First-principles data

We ran r²SCAN on intermetallic Sc4Ru2CuGa (space group R-3m) and found that its Bader volume averaged over Sc sites is 10.7 Å^3, its Bader volume averaged over Ru sites is 26.2 Å^3, its Bader volume averaged over Cu sites is 19.1 Å^3 and its Bader volume averaged over Ga sites is 21.4 Å^3. When Sc2HfS4 (scandium hafnium sulfide) (space group Cmmm) is calculated with r²SCAN, the Bader volume averaged over Sc sites is 10.4 Å^3, the Bader volume averaged over Hf sites is 12.7 Å^3 and the Bader volume averaged over S sites is 26.1 Å^3. When CaRhAs2 (space group I4/mmm) is calculated with r²SCAN, the Bader volume averaged over Ca sites is 13.5 Å^3, the Bader volume averaged over Rh sites is 17.9 Å^3 and the Bader volume averaged over As sites is 24.5 Å^3. When Cr3N2 (chromium nitride) (space group C2/m) is calculated with r²SCAN, the Bader volume averaged over Cr sites is 9.5 Å^3 and the Bader volume averaged over N sites is 9.9 Å^3. We ran r²SCAN on G-phase Ti6Ni7Al16 and found that its Bader volume averaged over Ti sites is 12.3 Å^3, its Bader volume averaged over Ni sites is 26.3 Å^3 and its Bader volume averaged over Al sites is 9.1 Å^3. When RbNa3Pa4S12 (rubidium sodium protactinium sulfide) (space group Im-3) is calculated with r2SCAN+rVV10, the Bader volume averaged over Rb sites is 25.7 Å^3, the Bader volume averaged over Na sites is 10.4 Å^3, the Bader volume averaged over Pa sites is 18.7 Å^3 and the Bader volume averaged over S sites is 31.9 Å^3. We ran r2SCAN+U on Sr2NdCu2GaO7 (space group Ima2) and found that its Bader volume averaged over Sr sites is 16.4 Å^3, its Bader volume averaged over Nd sites is 15.3 Å^3, its Bader volume averaged over Cu sites is 9.9 Å^3, its Bader volume averaged over Ga sites is 9.6 Å^3 and its Bader volume averaged over O sites is 13.7 Å^3. When GaAl2CrS6 (gallium aluminum chromium sulfide) (space group C2/c) is calculated with r²SCAN, the Bader volume averaged over Ga sites is 10.4 Å^3, the Bader volume averaged over Al sites is 5.3 Å^3, the Bader volume averaged over Cr sites is 9.9 Å^3 and the Bader volume averaged over S sites is 26.6 Å^3. When CH6MnN10 (space group P21/c) is calculated with r2SCAN+rVV10, the Bader volume averaged over Mn sites is 9.6 Å^3, the Bader volume averaged over C sites is 9.8 Å^3, the Bader volume averaged over N sites is 14.1 Å^3 and the Bader volume averaged over H sites is 4.6 Å^3. We ran r2SCAN+rVV10 on Tl2US4 (thallium uranium sulfide) (space group Pbam) and found that its Bader volume averaged over Tl sites is 30.3 Å^3, its Bader volume averaged over U sites is 17.8 Å^3 and its Bader volume averaged over S sites is 28.0 Å^3. When BaNiSn2Ge (barium nickel tin germanide) (space group I4mm) is calculated with r²SCAN, the Bader volume averaged over Ba sites is 25.5 Å^3, the Bader volume averaged over Ni sites is 17.3 Å^3, the Bader volume averaged over Sn sites is 25.5 Å^3 and the Bader volume averaged over Ge sites is 24.7 Å^3. We ran r²SCAN on intermetallic TiMn2Pd8 (space group C2/m) and found that its Bader volume averaged over Ti sites is 9.6 Å^3, its Bader volume averaged over Mn sites is 11.2 Å^3 and its Bader volume averaged over Pd sites is 16.4 Å^3. When CoInPaS3 (space group Cmcm) is calculated with r²SCAN, the Bader volume averaged over Co sites is 12.8 Å^3, the Bader volume averaged over In sites is 28.0 Å^3, the Bader volume averaged over Pa sites is 18.9 Å^3 and the Bader volume averaged over S sites is 26.1 Å^3. When Cs2NpCl4F2 (space group I4/mmm) is calculated with r2SCAN+U, the Bader volume averaged over Cs sites is 40.2 Å^3, the Bader volume averaged over Np sites is 17.6 Å^3, the Bader volume averaged over Cl sites is 35.6 Å^3 and the Bader volume averaged over F sites is 20.8 Å^3. When intermetallic SrCa2Pd (space group Pnma) is calculated with r²SCAN, the Bader volume averaged over Sr sites is 27.0 Å^3, the Bader volume averaged over Ca sites is 25.4 Å^3 and the Bader volume averaged over Pd sites is 57.6 Å^3. When PdV4Se8 (space group F-43m) is calculated with r²SCAN, the Bader volume averaged over Pd sites is 21.1 Å^3, the Bader volume averaged over V sites is 10.2 Å^3 and the Bader volume averaged over Se sites is 26.1 Å^3.